First-principles data

At the r²SCAN + Boltzmann transport with a constant mean free path level, HfOsSi (P-62m) (r2SCAN structure) (remark: this method missed its lab check; so anisotropic that a polycrystal's value can lie far from the mean) shows a Hall carrier concentration nH at 295 K (from the magnitude of the mean RH) of 1.07 ×10²² cm⁻³. At the LAK + Boltzmann transport with a constant mean free path level, Re2P (Pnma) (r2SCAN structure, axes b < a < c) (remark: the same calculation in r2SCAN missed its lab check) shows a Hall carrier concentration nH at 295 K (from the magnitude of the mean RH) of 6.91 ×10²² cm⁻³ and a carrier Hall mobility normalised to a mean free path of 1 nm at 295 K of 0.680 cm2/V·s. According to PBEsol + Boltzmann transport with a constant mean free path, Zr3NiO (Cmcm) (r2SCAN structure, axes a < c < b) (remark: the same calculation in r2SCAN missed its lab check) has a Hall carrier concentration nH at 295 K (from the magnitude of the mean RH) of 3.80 ×10²² cm⁻³ and a carrier Hall mobility normalised to a mean free path of 1 nm at 295 K of 1.04 cm2/V·s. At the LAK + Boltzmann transport with a constant mean free path level, K3Hg11 (Immm) (r2SCAN structure, axes a < b < c) (remark: the same calculation in r2SCAN missed its lab check; the mean Hall coefficient's sign depends on the scattering that is assumed) shows a Hall carrier concentration nH at 295 K (from the magnitude of the mean RH) of 5.20 ×10²² cm⁻³ and a carrier Hall mobility normalised to a mean free path of 1 nm at 295 K of 0.394 cm2/V·s. According to HSE06 + Boltzmann transport with a constant mean free path, KZrS2 (R-3m) (r2SCAN structure) (remark: the same calculation in r2SCAN missed its lab check; the lattice has imaginary phonons at 295 K in one or more functionals; so anisotropic that a polycrystal's value can lie far from the mean; numerically unsure, as it hardly conducts in one direction) has a Hall carrier concentration nH at 295 K (from the magnitude of the mean RH) of 1.80 ×10²² cm⁻³. At the PBEsol + Boltzmann transport with a constant mean free path level, LaIrSi3 (I4mm) (r2SCAN structure) (remark: the same calculation in r2SCAN missed its lab check) shows a Hall carrier concentration nH at 295 K (from the magnitude of the mean RH) of 4.63 ×10²² cm⁻³ and a carrier Hall mobility normalised to a mean free path of 1 nm at 295 K of 0.695 cm2/V·s. According to r²SCAN + SOC + Boltzmann transport with a constant mean free path, Pt8In2As (P4/mmm) (r2SCAN structure) (remark: the same calculation in r2SCAN missed its lab check) has a Hall carrier concentration nH at 295 K (from the magnitude of the mean RH) of 0.614 ×10²² cm⁻³ and a carrier Hall mobility normalised to a mean free path of 1 nm at 295 K of 3.82 cm2/V·s. At the HSE06 + Boltzmann transport with a constant mean free path level, orthorhombic copper(II) selenide (r2SCAN structure, axes a < b < c) (remark: the same calculation in r2SCAN missed its lab check; so anisotropic that a polycrystal's value can lie far from the mean) shows a Hall carrier concentration nH at 295 K (from the magnitude of the mean RH) of 1.08 ×10²² cm⁻³ and a carrier Hall mobility normalised to a mean free path of 1 nm at 295 K of 2.37 cm2/V·s. At the r²SCAN + Boltzmann transport with a constant mean free path level, Lu5Si3 (P63/mcm) (r2SCAN structure) (remark: this method missed its lab check) shows a Hall carrier concentration nH at 295 K (from the magnitude of the mean RH) of 0.501 ×10²² cm⁻³ and a carrier Hall mobility normalised to a mean free path of 1 nm at 295 K of 3.51 cm2/V·s. At the PBEsol + Boltzmann transport with a constant mean free path level, Pd2Tl (Pnma) (r2SCAN structure, axes b < a < c) (remark: the same calculation in r2SCAN missed its lab check; so anisotropic that a polycrystal's value can lie far from the mean) shows a Hall carrier concentration nH at 295 K (from the magnitude of the mean RH) of 9.95 ×10²² cm⁻³ and a carrier Hall mobility normalised to a mean free path of 1 nm at 295 K of 0.434 cm2/V·s. According to r²SCAN + Boltzmann transport with a constant mean free path, η2-CuAl (r2SCAN structure, axes b < c < a) (remark: this method missed its lab check) has a Hall carrier concentration nH at 295 K (from the magnitude of the mean RH) of 4.66 ×10²² cm⁻³ and a carrier Hall mobility normalised to a mean free path of 1 nm at 295 K of 1.09 cm2/V·s. At the r²SCAN + SOC + Boltzmann transport with a constant mean free path level, LaRuGe (P4/nmm) (r2SCAN structure) (remark: the same calculation in r2SCAN missed its lab check) shows a Hall carrier concentration nH at 295 K (from the magnitude of the mean RH) of 3.72 ×10²² cm⁻³ and a carrier Hall mobility normalised to a mean free path of 1 nm at 295 K of 1.02 cm2/V·s. At the LAK + Boltzmann transport with a constant mean free path level, Ca2SnGe2 (P4/mbm) (r2SCAN structure) (remark: the same calculation in r2SCAN missed its lab check) shows a Hall carrier concentration nH at 295 K (from the magnitude of the mean RH) of 4.38 ×10²² cm⁻³ and a carrier Hall mobility normalised to a mean free path of 1 nm at 295 K of 0.707 cm2/V·s. At the r²SCAN + Boltzmann transport with a constant mean free path level, Zr5Sn3Si (P63/mcm) (r2SCAN structure) (remark: this method missed its lab check; the bands' parts of the mean Hall coefficient nearly cancel, so unequal scattering could change even its sign; so anisotropic that a polycrystal's value can lie far from the mean) shows a Hall carrier concentration nH at 295 K (from the magnitude of the mean RH) of 3.62 ×10²² cm⁻³ and a carrier Hall mobility normalised to a mean free path of 1 nm at 295 K of 0.736 cm2/V·s. At the PBEsol + Boltzmann transport with a constant mean free path level, B20 PdGa (r2SCAN structure) (remark: the same calculation in r2SCAN missed its lab check) shows a Hall carrier concentration nH at 295 K (from the magnitude of the mean RH) of 0.993 ×10²² cm⁻³ and a carrier Hall mobility normalised to a mean free path of 1 nm at 295 K of 3.82 cm2/V·s. According to HSE06 + Boltzmann transport with a constant mean free path, YNi2B2 (C2/c) (r2SCAN structure, axes b < c < a) (remark: the same calculation in r2SCAN missed its lab check; so anisotropic that a polycrystal's value can lie far from the mean) has a Hall carrier concentration nH at 295 K (from the magnitude of the mean RH) of 12.2 ×10²² cm⁻³ and a carrier Hall mobility normalised to a mean free path of 1 nm at 295 K of 0.323 cm2/V·s.